Simulation summary

| compound | case | theory | remark | result |
|---|---|---|---|---|
| amorphous InGaZnO4 with a low mass density of 5.24 g cm⁻³ | O atom (bonded to 1 Ga and 2 Zn; 3.24 Å from the defect) at an O vacancy with one H 3.1 Å away (charge -1; as H on metal; the missing O was bonded to 1 In, 2 Ga and 1 Zn; the metals nearest to the vacant site are Zn at 1.6 Å, In at 2.0 Å, Ga at 2.3 Å, In at 3.2 Å and Ga at 3.4 Å) | LAK on r2SCAN geometries | such values missed their lab check; a learned potential made the glass; it may ionize in a larger cell; metals trap two of the electrons, and in HSE06 such forms are almost never as stable as charge +1 | ¹⁷O NMR quadrupolar coupling parameter C_Q 3.63 MHz |
| a-GaZnO (Ga:Zn = 1:1) | O atom (bonded to 2 Ga and 1 Zn; 3.98 Å from the defect) at interstitial H (charge +1; as a hydroxyl; nearest metals Ga at 2.4 Å, Ga at 2.5 Å, Zn at 2.8 Å, Zn at 2.8 Å and Ga at 3.0 Å) | r2SCAN | such values missed their lab check; a learned potential made the glass | ¹⁷O NMR quadrupolar coupling parameter C_Q 5.21 MHz; quadrupolar asymmetry parameter η_Q 0.39 |
| amorphous In-Ga-Zn oxide (In:Ga:Zn = 5:1:6) | O atom (bonded to 3 In; 2.35 Å from the defect) at interstitial H (charge -1; as a hydroxyl; nearest metals Zn at 2.4 Å, Zn at 2.4 Å, In at 2.6 Å, In at 2.7 Å and Ga at 3.1 Å) | LAK on r2SCAN geometries | such values missed their lab check; a learned potential made the glass; it may ionize in a larger cell; metals trap two of the electrons, and in HSE06 such forms are almost never as stable as charge +1 | ¹⁷O NMR quadrupolar coupling parameter C_Q 4.12 MHz |
| amorphous oxide with a metal composition of In:Ga:Zn = 1:4:1 | O atom (bonded to 1 In and 2 Ga at 1.84 to 2.15 Å), defect-free, melt-quenched sample 4 | r2SCAN with semicore states | such values missed their lab check; a learned potential made the glass | ¹⁷O NMR quadrupolar coupling parameter C_Q 5.76 MHz |